Cr₃FeNiSiC (F4̄3m) by DFT (r2SCAN) (remark: the magnetic order is undecided) => net spin moment 0.2 Bohr magnetons per atom
Sc6MnNi (Pnma) by DFT (r2SCAN) => net spin moment 0.0 Bohr magnetons per atom
SrNiHf₂O₆ (P2₁2₁2₁) by r2SCAN+U (remark: the magnetic order is undecided) => net spin moment 0.2 Bohr magnetons per atom
GeSbSe₄ (P1̄) by r2SCAN+rVV10 => net spin moment 0.0 Bohr magnetons per atom
Nb₄Co₂N (Fd3̄m) by DFT (r2SCAN) => net spin moment 0.4 Bohr magnetons per atom
CoSc₂VN₄ (C2/m) by DFT (r2SCAN) => net spin moment 0.0 Bohr magnetons per atom
Ti2MnGe (F-43m) by DFT (r2SCAN) => net spin moment 0.2 Bohr magnetons per atom
NiSc3O6 (Ibca) by r2SCAN+U (remark: the magnetic order is undecided) => net spin moment 0.0 Bohr magnetons per atom
Ti₅Mn₄ (P3̄m1) by DFT (r2SCAN) (remark: the magnetic order is undecided) => net spin moment 0.4 Bohr magnetons per atom
As₂O₃F₄ (C2/c) by DFT (r2SCAN) => net spin moment 0.0 Bohr magnetons per atom
Fe6ScGa2Ir3O18 (P-31m) by DFT (r2SCAN) => net spin moment 0.0 Bohr magnetons per atom
Ca₄SiO₂ (I4/mmm) by DFT (r2SCAN) => net spin moment 0.0 Bohr magnetons per atom